Simulation summary

CdNpMoO6 (space group P42nm)
functional: r2SCAN meta-GGA
electron effective mass for density of states calculations: 5.9 mₑ
conduction band effective density of states N_c at 300 K: 3.6e+20 cm^-3
energy separation to the next conduction band of the same spin: 0.04 eV
hole effective mass m_p*: 23 mₑ
density of states effective mass of holes: 23 mₑ
hole effective density of states (Nv) at 300 K: 2.7e+21 cm^-3

TlCaSbI6 (space group P312)
functional: r2SCAN+rVV10
electron effective mass for density of states calculations: 3.3 mₑ
conduction band effective density of states N_c at 300 K: 1.5e+20 cm^-3
energy separation between the two lowest conduction bands: 0.00 eV
hole effective mass m_p*: 1.2 mₑ
density of states effective mass of holes: 1.3 mₑ
hole effective density of states (Nv) at 300 K: 3.8e+19 cm^-3

V3Sb(PO4)6 (space group P1)
functional: r2SCAN meta-GGA
electron effective mass for density of states calculations: 9.2 mₑ
conduction band effective density of states N_c at 300 K: 7e+20 cm^-3
energy separation to the next conduction band of the same spin: 0.07 eV
separation between the spin-up and spin-down conduction band minima: 0.43 eV
hole effective mass m_p*: 15 mₑ
density of states effective mass of holes: 9.4 mₑ

ZrNF (space group R-3m)
functional: r2SCAN meta-GGA
electron effective mass for density of states calculations: 4.1 mₑ
conduction band effective density of states N_c at 300 K: 2.1e+20 cm^-3
energy separation between the two lowest conduction bands: 1.43 eV
hole effective mass m_p*: 1.3 mₑ
density of states effective mass of holes: 5.3 mₑ
hole effective density of states (Nv) at 300 K: 3.1e+20 cm^-3

TbCmV2O8 (space group I-4m2)
functional: r2SCAN meta-GGA
electron effective mass for density of states calculations: 0.70 mₑ
conduction band effective density of states N_c at 300 K: 1.5e+19 cm^-3
energy separation to the next conduction band of the same spin: 0.60 eV
separation between the spin-up and spin-down conduction band minima: 0.10 eV
hole effective mass m_p*: 12 mₑ
density of states effective mass of holes: 16 mₑ

Fe2V2O7 (space group C2/m)
functional: r2SCAN+U
electron effective mass for density of states calculations: 6.8 mₑ
conduction band effective density of states N_c at 300 K: 4.4e+20 cm^-3
energy separation to the next conduction band of the same spin: 0.01 eV
hole effective mass m_p*: 7.6 mₑ
density of states effective mass of holes: 7.5 mₑ
hole effective density of states (Nv) at 300 K: 5.2e+20 cm^-3

Na3Cr3SnO8 (space group R-3m)
functional: r2SCAN+U
electron effective mass for density of states calculations: 3.6 mₑ
conduction band effective density of states N_c at 300 K: 1.7e+20 cm^-3
energy separation to the next conduction band of the same spin: 0.13 eV
hole effective mass m_p*: 7.5 mₑ
density of states effective mass of holes: 5.2 mₑ
hole effective density of states (Nv) at 300 K: 2.9e+20 cm^-3

Ba2AmWO6 (space group C2/m)
functional: r2SCAN+U
electron effective mass for density of states calculations: 3.8 mₑ
conduction band effective density of states N_c at 300 K: 1.8e+20 cm^-3
energy separation to the next conduction band of the same spin: 0.24 eV
hole effective mass m_p*: 4.1 mₑ
density of states effective mass of holes: 5.9 mₑ
hole effective density of states (Nv) at 300 K: 3.6e+20 cm^-3

Ca3ThZr2N6 (space group C2/m)
functional: r2SCAN meta-GGA
electron effective mass for density of states calculations: 0.63 mₑ
conduction band effective density of states N_c at 300 K: 1.3e+19 cm^-3
energy separation between the two lowest conduction bands: 1.04 eV
hole effective mass m_p*: 1.0 mₑ
density of states effective mass of holes: 1.4 mₑ
hole effective density of states (Nv) at 300 K: 4.1e+19 cm^-3

CsRbCdBr4 (space group P21/m)
functional: r2SCAN+rVV10
electron effective mass for density of states calculations: 0.42 mₑ
conduction band effective density of states N_c at 300 K: 6.8e+18 cm^-3
energy separation between the two lowest conduction bands: 0.91 eV
hole effective mass m_p*: 1.2 mₑ
density of states effective mass of holes: 2.6 mₑ
hole effective density of states (Nv) at 300 K: 1.1e+20 cm^-3

Na3Sc2TiS6 (space group C2/m)
functional: r2SCAN meta-GGA
electron effective mass for density of states calculations: 2.3 mₑ
conduction band effective density of states N_c at 300 K: 8.5e+19 cm^-3
energy separation to the next conduction band of the same spin: 0.07 eV
hole effective mass m_p*: 30 mₑ
density of states effective mass of holes: 15 mₑ
hole effective density of states (Nv) at 300 K: 1.4e+21 cm^-3

KAuSe2 (space group P4/mbm)
functional: r2SCAN+rVV10
electron effective mass for density of states calculations: 3.4 mₑ
conduction band effective density of states N_c at 300 K: 1.6e+20 cm^-3
energy separation between the two lowest conduction bands: 0.00 eV
hole effective mass m_p*: 1.5 mₑ
density of states effective mass of holes: 1.9 mₑ
hole effective density of states (Nv) at 300 K: 6.4e+19 cm^-3